DFT results

Crystal  Space group  Functional  Atomic volume [A^3/atom]
cubic scandium lead carbide (Sc3PbC)  Pm-3m  PET-MAD-S 1.6 (machine-learned potential)  19